hybrid DFT (HSE06) run on Al₂O₃-on-In₀.₅Ga₀.₅As heterostructure with (110) substrate orientation, As atom (bonded to 2 Ga at 2.44 to 2.47 Å and 1 In at 2.63 Å; 1.6 Å from the defect's centre; 0.6 Å into the In0.5Ga0.5As from the interface) at an As dangling bond (backed by two Ga and one In) with added F (charge -2; 1.7 Å into the In0.5Ga0.5As from the interface) in a stack (remark: one small model of the interface; the alloy is an ordered stand-in; the passivant doesn't stay bonded at the defect; the defect has rebonded away from its first site) finished: As IAO charge (ground state) = -0.25 e